{"formula": "splitting of chemisorbed WOF into adsorbed WO and a fluorine adatom on Si-terminated WSi2(112) with the tetragonal structure", "xc": "rev-vdW-DF2", "remark": "this method puts whole depositions too far uphill", "ΔE of reaction with adsorbates at infinite separation [eV]": -0.36}
{"formula": "half-slipped configuration for 1/6[11-2] slip on (111) in a random fcc Au0.75Pt0.25 alloy", "case": "solute atoms not allowed to segregate", "xc": "RPBE on r²SCAN geometries", "remark": "not checked against measurements", "generalized stacking fault energy per unit area [mJ/m²]": 108}
{"formula": "baddeleyite-type hafnium dioxide", "case": "N_i-N_i associate, charge +1, spin 1/2, about C1 symmetry, nucleus: Hf with 7 O at 2.05 to 2.36 Å and 1 N at 2.31 Å, 3.35 Å from the atom with the most spin", "xc": "DFT-HSE06", "remark": "this charge is never the stable one", "Voronoi spin population of the atom [electrons]": 0.011, "d-orbital spin population in the atom's PAW sphere [electrons]": 0.010}
{"formula": "bare AlN(10-10)", "case": "surface Al atom (bonded to 3 N, and to F of the adsorbate; 0.1 Å above the adsorbate-free surface's top heavy atom) beside reacted CF2 (split into CF (on Al and N) and F (on Al)), coverage 1.08 per nm²", "xc": "r²SCAN+rVV10", "remark": "other products may be lower", "length of the shortest aluminum–nitrogen bond [Å]": 1.92, "maximum bond distance r_max(Al–N) [Å]": 1.93, "distance from surface Al to the bonded F atom of the adsorbate [Å]": 1.66}
{"formula": "single gas-phase pair of neutral Cr and Tl atoms", "case": "lowest-lying state found, classical elastic scattering, repulsive part of the interaction, vs. relative kinetic energy", "xc": "scalar-relativistic LDA", "remark": "not checked against measurements", "transport cross section at 100 eV [Å²]": 4.75, "transport cross section at 300 eV [Å²]": 2.92, "transport cross section at 1000 eV [Å²]": 1.62, "transport cross section at 3000 eV [Å²]": 0.884}
{"formula": "clean (100)-oriented TiN surface", "case": "W atom (bonded to 6 F, and to N of the surface) of intact adsorbed WF6, surface coverage 0.86 nm⁻²", "xc": "r²SCAN ΔSCF on r²SCAN+rVV10 geometries", "remark": "its lab check passed, but had no case like this; its calibration, in a metal, may not carry over; less sure for a transition metal in a compound", "BE(W 4f7/2) relative to the Fermi edge with single-line experimental calibration [eV]": 33.74}
{"formula": "gas-phase CH2BrI fragmenting into CHBrI and atomic hydrogen", "xc": "CCSD(T)//ωB97X-D3(BJ)", "remark": "not checked against measurements", "BDE at 0 K [eV]": 4.10}
{"formula": "amorphous Ga-Zn oxide (Ga:Zn = 1:5)", "case": "Ga atom (neighbours O at 1.84, 1.93, 1.94, 1.98 and 2.11 Å; nearest metal Zn at 2.91 Å; 4.17 Å from the defect) at interstitial H (charge 0; as H on metal; nearest metals Zn at 1.7 Å, Zn at 1.8 Å, Zn at 3.0 Å, Zn at 3.1 Å and Zn at 3.3 Å)", "xc": "DFT-r2SCAN", "remark": "a learned potential made the glass; this method's Ga and In couplings were 30 to 70% too small in two measured radicals; the isotropic part lacks core polarization; this form is never the stable one in HSE06", "a_iso for ⁶⁹Ga [MHz]": -22.6, "gallium-69 principal hyperfine value of least magnitude [MHz]": -20.8, "⁶⁹Ga hyperfine principal value (intermediate in magnitude) [MHz]": -23.5, "gallium-69 principal hyperfine parameter A of largest magnitude [MHz]": -23.7}
{"formula": "pristine Ru(0001)", "case": "tricarbonyl(trimethylenemethane)ruthenium adsorbed on a full inhibitor layer of methanesulfonic acid (bound by MeSO3H → CH3SO3* + ½ H2; 5.7 per nm²), 1.57 nm² surface unit cell, gas-phase pressure of 10 Pa", "xc": "transition-state theory on optB88-vdW//r²SCAN+rVV10", "remark": "not checked against measurements; with estimated vibrations", "log10 of the equilibrium fractional coverage by the intact molecule at 250 °C, ignoring reactions": -9.4}
{"formula": "dissociation of Si3Cl8⁺ into Si(SiCl3)Cl2⁺ and SiCl3 in the gas phase", "case": "parent molecule: octachlorotrisilane", "xc": "ωB97M-V//ωB97X-D3(BJ)", "remark": "not checked against measurements", "dissociation energy at 0 K [eV]": 1.32}
{"formula": "SnO2 (tetragonal, P42/mnm) with 3.12% Nb occupancy of the Sn site (8.6×10²⁰ cm⁻³)", "case": "periodic dopants in charge state q = 0, undoped lattice parameters from r2SCAN, w/o SOC", "xc": "LAK on r²SCAN geometries", "remark": "not checked against measurements; dopant states pin the Fermi level, so the carrier count is an estimate", "band velocity relative to the undoped band's (corrected for the array's band folding, conduction band, at the level that 0.5 electrons per dopant would reach)": 0.97, "spectral weight kept by the unfolded band (conduction band, at the level that 0.5 electrons per dopant would reach) [%]": 96, "share of the band on Nb (conduction band, at the level that 0.5 electrons per dopant would reach) [%]": 0.3, "share of the band on the replaced atom before doping (conduction band, at the level that 0.5 electrons per dopant would reach) [%]": 1.8}
{"formula": "an adlayer of CH3C on Co(0001)", "case": "0.85 nm² cell", "xc": "r²SCAN+rVV10//rev-vdW-DF2", "remark": "not checked against measurements", "integral formation energy per adsorbate at 1.2 nm⁻², CH4(g)/H2(g) references [eV]": 1.84}
{"formula": "CsCl-type RuAl(110) / about 10 Å of melt-quenched TaN / CsCl-type RuAl(110) junction", "case": "small samples, N = 3, lowest-energy one taken, film stack named from the bottom layer upward, close-packed directions parallel", "xc": "RPBE", "remark": "the same calculation in r2SCAN missed its lab check; a learned potential made the glass", "rigid work of separation at the weakest rigid cut [J/m^2]": 3.51, "work of separation with relaxation, at the weakest rigid cut [J/m^2]": 3.34, "rigid work of separation (between the lower RuAl and the TaN) [J/m²]": 4.34, "rigid work of separation (between the TaN and the upper RuAl) [J/m²]": 4.00}
{"formula": "interstitial O2 molecule in InGaZnO4 (amorphous, 270 K/ps cooling)", "case": "site next to a void, relaxing at q = 0 to triplet O2 with one O–In bond of 2.59 Å and no metal bond on the other O", "xc": "DFT-r2SCAN", "remark": "a learned potential made the glass; not checked against measurements, and a related check on crystals missed; one site in one model", "acceptor level (0/-) below Ec [eV]": 0.83}
{"formula": "the gas-phase dissociative ionization e⁻ + EtC≡CEt → CH3CH2CCCH2 + CH3⁺ + 2 e⁻", "case": "parent molecule: 3-hexyne", "xc": "ωB97M-V//ωB97X-D3(BJ)", "Eth (thermochemical, 0 K) [eV]": 13.00}
{"formula": "bare NiSi(010), in the setting Pnma, whose b is the shortest axis", "case": "surface Si atom (bonded to 4 Ni and Si, and to Ge of the adsorbate; 0.1 Å above the adsorbate-free surface's top heavy atom) beside reacted GeH4 (split into GeH3 (on Ni and Si) and H (on Si)), coverage 0.89 per nm²", "xc": "r²SCAN on r²SCAN+rVV10 geometries", "remark": "the thin slab distorts; the surface is metastable, as it has a lower form; other products may be lower", "Si Bader charge (ground state) [e]": 0.38, "Bader charge on core-ionised Si, counting the hole's positive charge [e]": -0.52}
{"formula": "an O vacancy with added 2 H near the interface of orthorhombic Hf0.5Zr0.5O2(100) on amorphous SiO2", "case": "0.3 Å into the orthorhombic Hf0.5Zr0.5O2 from interface 1", "xc": "DFT-HSE06", "remark": "one site in one model; the passivant doesn't stay bonded at the defect", "integrated spin density in charge state +3 [Bohr magnetons]": 1, "highest Hirshfeld atomic spin density, on Zr, q = +3 [Bohr magnetons]": 0.71}
{"formula": "reaction 2 MoO2Br2(g) + SiH(CH3)3(g) → Mo(s) + MoOBr2(g) + SiBr2(g) + 3 CO(g) + 5 H2(g)", "xc": "optB88-vdW//rev-vdW-DF2", "remark": "this method missed its lab check, putting depositions too far uphill", "ΔEel for the reaction [eV]": 9.52, "Gibbs reaction energy at 200 °C, all gases at 1 bar each [eV]": 3.97, "Gibbs reaction energy at 300 °C, all gases at 1 bar each [eV]": 3.03, "Gibbs reaction energy at 400 °C, all gases at 1 bar each [eV]": 2.08}
{"formula": "monoclinic gallia", "case": "point defect Sb_Ga, neutral defects on octahedrally coordinated Ga sites at 1×10²⁰ cm⁻³, lattice constants a > c > b", "xc": "r²SCAN + T-matrix and Boltzmann transport", "remark": "this method missed its lab check", "a-axis phonon thermal conductivity at room temperature [W/m·K]": 10.1, "κL along b at room temperature [W/m·K]": 16.8, "κ_lat normal to the ab plane at room temperature [W/m·K]": 13.4}
{"formula": "m-zirconium oxide", "case": "point defect Al_Zr, charge +1, spin 1, about C1 symmetry, nucleus: Zr with 7 O at 2.03 to 2.28 Å, 2.28 Å from the atom with the most spin", "xc": "DFT-HSE06", "remark": "a lower, rearranged state exists; the isotropic part lacks core polarization", "⁹¹Zr anisotropic hyperfine coupling constant b (A∥ = a + 2b) [MHz]": 0.51}
{"formula": "NH2 adsorbed on Ir(111) precovered with 1.2 (EtCp) per nm²", "case": "1.61 nm² cell", "xc": "RPBE//rev-vdW-DF2", "remark": "the same calculation in rev-vdW-DF2 missed its lab check on clean surfaces", "energy of formation from NH3(g) and H2(g) [eV]": 0.27}
{"formula": "gaseous Hf(cyclo[NSiH2NHSiH2])(CH3O)(MeCp)(CH3)", "xc": "ωB97X-D3(BJ)", "electric dipole moment [D]": 1.57}
{"formula": "cubic indium(III) arsenide (InAs)", "sg": "F-43m", "case": "scandium replacing indium at the intrinsic stacking fault on the (111) plane, charge state 0", "xc": "r²SCAN (VASP)", "relaxation volume Ω_rel in the bulk-like region distant from the fault [Å^3]": -0.6}
{"formula": "aqueous [Ce(C3H2O4)(OH)(H2O)6]", "case": "dodecahedral, doublet, ligand bound by 1 carboxyl O; ligand, in any protonation state: malonate", "xc": "ωB97M-V/SMD//B3LYP-D4 with no outer waters", "Ce partial atomic charge (IAO) [e]": 1.38, "intrinsic atomic orbital charge on the malonate ligand [e]": -1.49, "⟨q_IAO⟩ of the H₂O ligands [e]": 0.11, "net charge of the coordinated OH group in the intrinsic atomic orbital basis [e]": -0.53, "q_IAO(most positive H) [e]": 0.426, "net spin population (α − β) on Ce": 1.01}
{"formula": "cubic aluminum (Al)", "sg": "Fm-3m", "case": "freestanding 5.07-nm-thick (111)-oriented thin film, 22 monolayers", "xc": "DFT-r2SCAN", "N(EF) [states/(eV atom)]": 0.363}
{"formula": "gas-phase reaction cyclo[C(CH3)(SiH3)CHCHCHCH] → cyclo[C(CH2)CHCHCHCH] + SiH4", "xc": "r²SCAN-D4//PBE0-D3(BJ)", "remark": "the same calculation in ωB97M-V missed its lab check on main-group barriers", "activation enthalpy ΔH‡ at 298 K, one step [kJ/mol]": 275.9}
{"formula": "a-In–Ga–Zn–O with cation ratio In:Ga:Zn = 2:1:1", "case": "O atom (bonded to 1 In and 2 Ga; 3.70 Å from the defect) at interstitial H (charge +1; as a hydroxyl; nearest metals Zn at 2.3 Å, Zn at 2.3 Å, In at 2.6 Å, Ga at 2.8 Å and In at 3.0 Å)", "xc": "DFT-r2SCAN", "remark": "such values missed their lab check; a learned potential made the glass", "¹⁷O quadrupolar coupling constant C_Q [MHz]": 5.72, "quadrupole asymmetry parameter η": 0.11}
{"formula": "clean copper (111) surface", "case": "ordered monolayer of the thiol C11H25NS (R-SH → RS* + ½ H2, R = 11-aminoundecyl), coverage 5.21 molecules nm⁻², 2 per surface cell", "xc": "optB88-vdW on rev-vdW-DF2 geometries", "remark": "not checked against measurements; noisy by about 0.05 eV", "bare-surface work function Φ0 [eV]": 5.09}
{"formula": "Cu2O(100) with 5.6 bridging OH per nm² (a model of copper's native oxide)", "case": "reaction O-H* + HfCl4 → O-HfCl3* + HCl at a full inhibitor layer of (dimethylamino)trimethylsilane (bound by SiMe3(NMe2) + H* → SiC3H9* + C2H7N; 2.8 per nm²), less one molecule per cell,, 1.43 nm² cell", "xc": "r²SCAN+rVV10", "Bader partial charge on the reacting O atom in the transition-state structure [e]": -1.21, "Bader partial charge on the reacting H atom in the transition-state structure [e]": 0.43, "Bader partial charge on the reacting Hf atom in the transition-state structure [e]": 2.52, "Bader partial charge on the reacting Cl atom in the transition-state structure [e]": -0.43}
{"formula": "rhombohedral PZT 50/50 (Pb2ZrTiO6)", "sg": "R3m", "case": "point defect Ge_Ti, using elemental reference phases for the atomic chemical potentials", "xc": "r²SCAN with HSE06 band edges", "remark": "not checked against measurements", "formation energy with the Fermi level at midgap [eV]": 4.88, "most stable charge state with the Fermi level at midgap [e]": 0.00}
{"formula": "surface reaction AlH2Cl_ads → AlH2_ads + Cl_ads on RhAl(110), Al/Rh termination", "xc": "harmonic transition-state theory on r²SCAN+rVV10//rev-vdW-DF2", "remark": "the same calculation in rev-vdW-DF2 missed its lab check on barriers", "log10 kf(200 °C) in s⁻¹": 4.2, "log10 kf(300 °C) in s⁻¹": 5.5, "log10 kf(400 °C) in s⁻¹": 6.5, "log₁₀(k_−1/s⁻¹), reverse step, per site with θ = 1 for each reacting adsorbate, T = 300 °C": 11.7, "base-10 logarithm of the reactive sticking coefficient at 300 °C": 0.0}
{"formula": "(Y, Ta) co-doped monoclinic ZrO2 (P21/c) with 6.25% Y and 6.25% Ta on the cation sites", "case": "film constrained in plane to the (001) net of the polar phase, biaxially strained by +2%, own lowest-energy orientation, alloy modeled by one Zr28Y2Ta2O64 SQS", "xc": "r²SCAN+rVV10", "effective coordination number of yttrium": 6.7, "average bond length of Y [Å]": 2.252, "effective coordination number of zirconium": 6.6, "average bond length of Zr [Å]": 2.139, "effective coordination number of tantalum": 6.4, "average bond length of Ta [Å]": 2.041}